Comparing methods with experiment: density

Th2S5 (Pbcn)
- calculated, DFT (r2SCAN): 6.9 g/cm³
- experiment: 6.92 g/cm³ (pycnometry)
- experiment: 6.99 g/cm³ (orthorhombic, single crystal, X-ray density)

K2PdBr4 (P4/mmm)
- calculated, HSEsol: 3.58 g/cm³
- calculated, DFT (r2SCAN): 3.51 g/cm³
- calculated, DFT-PBE: 3.32 g/cm³
- calculated, HSE06+D3: 3.78 g/cm³
- calculated, DFT-PBEsol: 3.611 g/cm³
- experiment: 3.559 g/cm³

rock-salt PrP
- calculated, DFT-PBEsol: 5.63 g/cm³
- calculated, DFT-PBE: 5.42 g/cm³
- calculated, r2SCAN+rVV10: 5.44 g/cm³
- experiment: 5.72 g/cm³
- experiment: 5.636 g/cm³ (X-ray)

arsenopyrite-type RuSbTe (P21/c)
- calculated, DFT (r2SCAN): 8.7 g/cm³
- calculated, optB86b-vdW: 8.69 g/cm³
- calculated, r2SCANh: 8.82 g/cm³
- calculated, DFT-PBEsol: 8.923 g/cm³
- calculated, r2SCAN+rVV10: 8.8 g/cm³
- experiment: 8.87 g/cm³ (arsenopyrite type, 298 K, X-ray density)

AlBr3·6H2O (R-3c)
- calculated, r2SCAN+rVV10: 2.42 g/cm³
- experiment: 2.54 g/cm³
- experiment: 2.5 g/cm³ (298 K)

corundum-type Cr2O3
- calculated, DFT-PBEsol: 5.418 g/cm³
- calculated, hybrid DFT (HSE06): 5.25 g/cm³
- calculated, DFT (r2SCAN): 5.24 g/cm³
- calculated, r2SCAN+U: 5.2 g/cm³
- calculated, DFT-PBE: 5.19 g/cm³
- experiment: 5.21 g/cm³ (specific gravity)
- experiment: 5.2 g/cm³ (hexagonal, listed as specific gravity)
- experiment: 5.245 g/cm³ (eskolaite, X-ray)
- experiment: 5.215 g/cm³ (Fe2O3 type)

PbTiO3 (P4mm)
- calculated, DFT (LDA): 8.355 g/cm³
- calculated, vdW-DF-cx: 8.05 g/cm³
- calculated, DFT-PBEsol: 8.035 g/cm³
- experiment: 7.82 g/cm³ (macedonite, tetragonal perovskite)
- experiment: 7.9 g/cm³ (single crystal)
- experiment: 7.97 g/cm³ (tetragonal perovskite)

BiOCl (P4/nmm)
- calculated, DFT (LDA): 8.122 g/cm³
- experiment: 7.72 g/cm³ (288 K)
- experiment: 7.752 g/cm³ (bismoclite, from X-ray cell)

P4O6 (P21/m)
- calculated, HSE06+D3: 2.44 g/cm³
- calculated, r2SCAN+D4: 2.42 g/cm³
- calculated, r2SCAN+rVV10: 2.46 g/cm³
- calculated, r2SCAN+D3(BJ): 2.49 g/cm³
- experiment: 2.135 g/cm³ (294 K, dilatometry)
- experiment: 2130 kg/m³, or 2.13 g/cm³ (298 K)

lukkulaisvaaraite (Ag2Pd14Te9)
- calculated, DFT (r2SCAN): 9.71 g/cm³
- calculated, DFT-PBEsol: 10.08 g/cm³
- experiment: 9.993 g/cm³ (lukkulaisvaaraite, calculated from X-ray cell)
- experiment: 9.9 g/cm³ (lukkulaisvaaraite, measured on synthetic sample)

Ag3Sb (Pmm2)
- calculated, DFT (r2SCAN): 9.38 g/cm³
- calculated, DFT-PBEsol: 9.814 g/cm³
- calculated, DFT-PBE: 9.17 g/cm³
- calculated, DFT (LDA): 10.18 g/cm³
- experiment: 9.74 g/cm³ (dyscrasite)
- experiment: 9.75 g/cm³ (dyscrasite, calculated from X-ray cell)
- experiment: 9.72 g/cm³ (dyscrasite, calculated from X-ray cell)

TaN (P-62m)
- calculated, r2SCAN+rVV10: 14.34 g/cm³
- calculated, DFT (LDA): 14.71 g/cm³
- calculated, DFT-PBEsol: 14.4 g/cm³
- calculated, DFT-PBE: 14.03 g/cm³
- calculated, DFT (r2SCAN): 14.25 g/cm³
- experiment: 13800 kg/m³, or 13.8 g/cm³ (ε, hexagonal)

corderoite (Hg3S2Cl2) (I213)
- calculated, DFT (r2SCAN): 6.6 g/cm³
- calculated, DFT-PBE: 6.28 g/cm³
- calculated, hybrid DFT (HSE06): 6.446 g/cm³
- experiment: 6.9 g/cm³ (α (corderoite), body-centred cubic, from X-ray cell)
- experiment: 6.845 g/cm³ (corderoite, calculated from X-ray cell)

rutile (TiO2)
- calculated, DFT (r2SCAN): 4.25 g/cm³
- calculated, DFT-PBE: 4.139 g/cm³
- calculated, DFT-PBEsol: 4.271 g/cm³
- calculated, hybrid DFT (HSE06): 4.29 g/cm³
- calculated, DFT (LDA): 4.375 g/cm³
- experiment: 4.26 g/cm³ (rutile, specific gravity)
- experiment: 4.3 g/cm³ (rutile, 298 K)
- experiment: 4.25 g/cm³ (rutile, from X-ray cell)
- experiment: 4.2 g/cm³ (rutile, specific gravity)

AgMnO4 (P21/c)
- calculated, DFT (r2SCAN): 4.66 g/cm³
- experiment: 4.49 g/cm³ (298 K)
- experiment: 4.507 g/cm³ (monoclinic (H0_9))

orthorhombic YF3 (Pnma)
- calculated, DFT (r2SCAN): 5.06 g/cm³
- calculated, hybrid DFT (HSE06): 4.9 g/cm³
- calculated, r2SCAN0: 5.13 g/cm³
- calculated, r2SCAN+rVV10: 5.12 g/cm³
- calculated, HSE06+D3: 5.13 g/cm³
- experiment: 5.07 g/cm³
- experiment: 5.069 g/cm³ (orthorhombic YF3 type, X-ray density, X-ray diffraction)
- experiment: 5 g/cm³ (orthorhombic)